First-principles data

HSE06 on r²SCAN+rVV10 geometries run on La- and Cl-doped o-Hf₀.₅Zr₀.₅O₂ (Pca2₁), La on 6.25% of cation sites and Cl on 3.12% of anion sites, stress-free, one quasi-random Hf15Zr15La2O62Cl2 cell (remark: not checked against measurements) finished: computed bandgap energy (counting any defect levels) = 5.37 eV
r2SCAN run on zinc blende ZnS doped with 4.17% Mg on the cation sites, stress-free, one quasi-random Zn46Mg2S48 cell (remark: the same calculation in HSE06 missed its lab check) finished: computed bandgap energy (counting any defect levels) = 2.75 eV
HSE06 run on La,Gd-codoped polar orthorhombic (Pca2_1) Hf₀.₅Zr₀.₅O₂ with La on 6.25% and Gd on 6.25% of the cation sites and compensating vacancies on 3.12% of the O sites, stress-free, one quasi-random Hf14Zr14La2Gd2O62 cell (remark: not checked against measurements; 4f levels left out) finished: computed bandgap energy (counting any defect levels) = 5.36 eV
HSE06 on r²SCAN+rVV10 geometries run on Y- and Cl-doped o-ZrO₂ (Pca2₁), Y on 6.25% of cation sites and Cl on 3.12% of anion sites, stress-free, one quasi-random Zr30Y2O62Cl2 cell, uniform polarization reversal with oxygen crossing the cation planes, through Pbcm finished: computed bandgap energy (at the transition state) = 5.31 eV
HSE06 on r²SCAN+rVV10 geometries run on Zn-Zr co-doped wurtzite Al₀.₇₅Sc₀.₂₅N with 4.17% Zn and 4.17% Zr on the cation sites, stress-free, one quasi-random Al32Sc12Zr2Zn2N48 cell (remark: this method missed its lab check) finished: computed bandgap energy (counting any defect levels) = 3.92 eV
r2SCAN run on Sr-Sn co-doped wurtzite AlN with 25% Sr and 25% Sn on the cation sites, stress-free, one quasi-random Al24Sr12Sn12N48 cell (remark: the same calculation in HSE06 missed its lab check) finished: computed bandgap energy (counting any defect levels) = 0.32 eV
HSE06 on r²SCAN+rVV10 geometries run on TiO₂ (anatase, 16 f.u.) with Ti partially replaced by 1 La and 1 P, lowest arrangement found, stress-free, space group P1 (remark: not checked against measurements) finished: computed bandgap energy = 3.60 eV
HSE06 on r²SCAN+rVV10 geometries run on antipolar orthorhombic (Pbca) HfO2 with Ca on 6.25% of the cation sites and compensating vacancies on 3.12% of the O sites, clamped to the polar phase's (111) plane at 0% biaxial strain, in its own lowest orientation, one quasi-random Hf30Ca2O62 cell (remark: not checked against measurements) finished: computed bandgap energy (counting any defect levels) = 5.29 eV
HSE06 on r²SCAN+rVV10 geometries run on monolayer GaS on a polar monolayer of α-In2Se3-type Ga2Te3, 2×2 on √3×√3 cells, rotated by 30°, the polar layer strained to fit, the polar layer's dipole towards GaS, which lies on its fourfold side (remark: not checked against measurements) finished: computed bandgap energy = 0.80 eV
HSE06 on r²SCAN+rVV10 geometries run on Na-Y co-doped wurtzite ZnO with 4.17% Na and 4.17% Y on the cation sites, stress-free, one quasi-random Zn44Na2Y2O48 cell, lowest unconstrained path found for polarization reversal in 48 formula units finished: computed bandgap energy (at the transition state) = 2.66 eV
HSE06 on r²SCAN+rVV10 geometries run on a 6-layer stack of WSe2 in AbA BcB AbA BcB CaC BcB stacking, sites lettered from the bottom, anions in capitals (remark: not checked against measurements) finished: computed bandgap energy = 1.60 eV
HSE06 on r²SCAN+rVV10 geometries run on planar-constrained hexagonal h-ZnO with 8.33% of the cations replaced by Ca, clamped to the wurtzite phase's (0001) plane at +3% biaxial strain, one quasi-random Zn44Ca4O48 cell (remark: this method missed its lab check) finished: computed bandgap energy (counting any defect levels) = 3.09 eV